When a H-for-As substitution (HAs) in InAs (indium(III) arsenide) (neutral, off-site H, vacancy–interstitial-like, defect concentration 1×10²⁰ cm⁻³, 300 K, RTA) is calculated with r²SCAN + T-matrix and Boltzmann transport (remark: this method missed its lab check; the host's gap nearly or wholly closes in this functional), the 50% accumulation frequency of the lattice thermal conductivity is 0.74 THz and the phonon mean free path ℓ at which the normalised accumulated κ is 50% is 350 nm.

We ran PBEsol (partly with r²SCAN force constants) + T-matrix and Boltzmann transport on an As-for-Zn substitution (AsZn) in ZnTe (zinc telluride) (charge state +1, free-carrier scattering neglected, defect concentration 1 × 10²⁰ cm⁻³, T = 300 K, RTA) (remark: the same calculation in r2SCAN missed its lab check on dopants that give free carriers; the defect's scattering is probably a little low; from a small supercell, whose images affect the defect strongly) and found that its 50% accumulation frequency of the lattice thermal conductivity is 0.90 THz and its phonon mean free path ℓ at which the normalised accumulated κ is 50% is 110 nm.

We ran PBEsol (partly with r²SCAN force constants) + T-matrix and Boltzmann transport on Ag on Ga's site in ZnInGaO4 (space group R3m) (ordered model, neutral, 1e20 defects/cm³, 300 K, relaxation-time approximation) (remark: the same calculation in r2SCAN missed its lab check; the real, disordered material conducts heat much less well) and found that its 50% accumulation frequency of the lattice thermal conductivity is 1.3 THz and its phonon mean free path ℓ at which the normalised accumulated κ is 50% is 240 nm.

We ran r²SCAN + T-matrix and Boltzmann transport on F on C's site in 3C-SiC (space group F-43m) (charge +2, 1 unpaired electron, no free-carrier scattering, 1e20 defects/cm³, 300 K, relaxation-time approximation) (remark: this method missed its lab check on dopants that give free carriers; the defect's scattering is probably a little low; leaves out scattering by the defect's spin or reorientation; may not be converged in the phonon mesh; rough, as an atom is too loosely held to be harmonic) and found that its 50% accumulation frequency of the lattice thermal conductivity is 4.7 THz and its phonon mean free path ℓ at which the normalised accumulated κ is 50% is 210 nm.

We ran PBEsol (partly with r²SCAN force constants) + T-matrix and Boltzmann transport on an As-for-Mg substitution (AsMg) in MgO (magnesia) (charge state q = 0, spin S = 1/2, defect density 1×10²⁰ cm⁻³, relaxation time approximation at 300 K) (remark: the same calculation in r2SCAN missed its lab check; leaves out scattering by the defect's spin or reorientation) and found that its 50% accumulation frequency of the lattice thermal conductivity is 6.3 THz and its phonon mean free path ℓ at which the normalised accumulated κ is 50% is 18 nm.

When Sr on a lattice site (SrSi) in Si (elemental silicon) (charge state +1, 1 unpaired electron, off-center Sr, free-carrier scattering neglected, defect concentration 1×10²⁰ cm⁻³, T = 300 K, RTA) is calculated with r²SCAN + T-matrix and Boltzmann transport (remark: this method missed its lab check on dopants that give free carriers; leaves out scattering by the defect's spin or reorientation; rough, as its spin state depends on the k-points; rough, as an atom is too loosely held to be harmonic), the 50% accumulation frequency of the lattice thermal conductivity is 1.9 THz and the phonon mean free path ℓ at which the normalised accumulated κ is 50% is 170 nm.

We ran HSE06 (partly with r²SCAN force constants) + T-matrix and Boltzmann transport on K on Si's site in beta-Si3N4 (space group P63/m) (charge -3, K relaxed off the site, like an interstitial beside a vacancy, no free-carrier scattering, 1e20 defects/cm³, 300 K, relaxation-time approximation) (remark: the same calculation in r2SCAN missed its lab check on dopants that give free carriers; the defect's scattering is probably a little low; this method makes the pure crystal's conductivity far too high; rough, as a distortion around the defect is nearly unstable) and found that its 50% accumulation frequency of the lattice thermal conductivity is 2.8 THz and its phonon mean free path ℓ at which the normalised accumulated κ is 50% is 310 nm.

When W on a lattice site (WC) in cubic diamond (carbon) (charge state -1, 1 unpaired electron, free-carrier scattering neglected, defect concentration 1 × 10²⁰ cm⁻³, T = 300 K, RTA) is calculated with HSE06 (partly with r²SCAN force constants) + T-matrix and Boltzmann transport (remark: the same calculation in r2SCAN missed its lab check on dopants that give free carriers; leaves out scattering by the defect's spin or reorientation; rough, as its electronic state depends on the k-points; the force constants are rough), the 50% accumulation frequency of the lattice thermal conductivity is 12 THz and the phonon mean free path ℓ at which the normalised accumulated κ is 50% is 120 nm.

We ran PBEsol (partly with r²SCAN force constants) + T-matrix and Boltzmann transport on Rh on Ga's site in β-Ga2O3 (space group C2/m) (octahedral Ga site, neutral, 1e20 defects/cm³, 300 K, relaxation-time approximation) (remark: the same calculation in r2SCAN missed its lab check) and found that its 50% accumulation frequency of the lattice thermal conductivity is 2.2 THz and its phonon mean free path ℓ at which the normalised accumulated κ is 50% is 74 nm.

We ran HSE06 (partly with r²SCAN force constants) + T-matrix and Boltzmann transport on S on a lattice site (SGe) in Ge (germanium) (charge state +2, free-carrier scattering neglected, defect concentration 1 × 10²⁰ cm⁻³, T = 300 K, RTA) (remark: the same calculation in r2SCAN missed its lab check on dopants that give free carriers; from a small supercell, whose images affect the defect strongly) and found that its 50% accumulation frequency of the lattice thermal conductivity is 1.2 THz and its phonon mean free path ℓ at which the normalised accumulated κ is 50% is 720 nm.